RPBE run on Sn substituting for Cu at the (112)[1-10] symmetric tilt grain boundary in θ-CuAl2, one solute atom per 0.83 nm² (remark: not checked against measurements) finished: lowest segregation energy, referenced to a substitutional site in bulk CuAl2 (negative values favour segregation) = -0.35 eV